First-principles data

| compound | symmetry | system | functional | avg. E_bind per interstitial He atom [eV] | volume increase of the He-filled structure relative to the unfilled host [%] |
|---|---|---|---|---|---|
| La2Sr29O32 | No. 65 | element: He | DFT-r2SCAN | -0.18 | 0.1 |